Simulation summary

## amorphous SiO2 with 4.1 OH per nm², Hf(NO3)4 adsorbed on a full inhibitor layer of acetic acid (bound by AcOH + OH* → C2H3O2* + H2O; 3.4 per nm²), 1.45 nm² cell, gas at 10 Pa
transition-state theory on HSE06-D3(BJ)//r2SCAN+rVV10 results
remark: not checked against measurements; one patch of a glass that a learned potential made; the slab has a lower form; with estimated vibrations
log₁₀ of the equilibrium fractional surface coverage of the undissociated molecule at 250 °C, reactions excluded: -4.1